* InGaTe2 (R-3m): PBEsol (remark: without LO-TO splitting) top optical phonon 138 cm-1
* RbRe2O6 (Fd-3m): PET-OMat-S (machine-learned potential) (remark: without LO-TO splitting) top optical phonon 613 cm-1
* TiTaRuCu (F-43m), at 2 GPa: PBE (remark: without LO-TO splitting) top optical phonon 221 cm-1
* TiSiO4 (Cmmm): SevenNet-l3i5 (machine-learned potential) (remark: without LO-TO splitting) top optical phonon 794 cm-1